r²SCAN predicts that Zr2V4Ga3N3 (C2/c) has an elastic constant C$_{11}$ of 300 GPa, an elastic constant C$_{12}$ of 62.4 GPa, an elastic constant C$_{13}$ of 77.8 GPa, an elastic constant C$_{22}$ of 301 GPa, an elastic constant C$_{23}$ of 88.2 GPa and an elastic constant C$_{33}$ of 304 GPa.